At the r2SCAN+rVV10 level, HfI4 adsorbed on a full inhibitor layer of butanethiol (bound by BuSH + OH* → C4H9S* + H2O; 3.3 per nm²) on amorphous HfO2 with 6.7 OH per nm² (1.19 nm² cell) (remark: not checked against measurements; includes a rearrangement of the surface; one patch of a glass that a learned potential made) shows a non-dissociative adsorption energy (negative if bound) of -1.23 eV.

At the LAK on r2SCAN geometries level, an O atom (bonded to 1 In and 2 Zn; 3.23 Å from the defect) at an O vacancy holding one H (charge +1; as H on metal; the missing O was bonded to 2 In and 2 Zn; nearest metals Zn at 1.8 Å, Zn at 1.9 Å, In at 2.0 Å, In at 2.6 Å and In at 3.7 Å) in amorphous In-Ga-Zn oxide (In:Ga:Zn = 4:2:3) (remark: such values missed their lab check; a learned potential made the glass) shows a ¹⁷O quadrupole coupling constant (C_Q) of 5.25 MHz.